* PbMoF₆ (P312, no. 149): OFR2 net magnetic moment μ 0.25 μB/atom
* HgNi2O4 (Fd-3m): PBE+U net magnetic moment μ 0.29 μB/atom
* Co4PtCu (Pmm2): HSE12 (remark: doubtful: the cell isn't fully relaxed) net magnetic moment μ 1.46 μB/atom
* CaCoOS (Cmc21): hybrid DFT (HSE06) net magnetic moment μ 0.00 μB/atom
* Co₄Ni₃Pd (P6̄m2, no. 187): DFT (LDA) net magnetic moment μ 1.12 μB/atom
* Cs₂CaMn₂Te₄ (C2/m, no. 12): DFT-PBEsol (remark: not the ground state) net magnetic moment μ 1.11 μB/atom
* VFeGaC (P3̄m1, no. 164): DFT (LDA) net magnetic moment μ 0.32 μB/atom
* FeCuAl (P4/nmm, no. 129), parallel magnetic moments: SCAN+rVV10 net magnetic moment μ 0.73 μB/atom
* Cr₂NiAu (P4/mmm, no. 123): MN15-L net magnetic moment μ 0.06 μB/atom
* AlB2-type CrB₂, (0001)-plane biaxial strain: -1%: DFT (LDA) net magnetic moment μ 0.13 μB/atom
* UAs₂ (Pnma, no. 62): DFT (LDA) net magnetic moment μ 0.64 μB/atom
* EuI₂ (Pnma, no. 62): DFT-PBEsol net magnetic moment μ 2.33 μB/atom
* CrPd₃ (I4/mmm, no. 139), at a pressure of 5 GPa: LAK net magnetic moment μ 0.85 μB/atom
* Ca₂NiO₃Br (P4/nmm, no. 129): HSE06+D3(BJ) net magnetic moment μ 0.14 μB/atom
* Sr2FeNbO6 (C2/m), +2.4% uniaxial strain along [010]: DFT-PBEsol (remark: not the ground state) net magnetic moment μ 0.49 μB/atom
* InNi5 (P-62m): WC net magnetic moment μ 0.22 μB/atom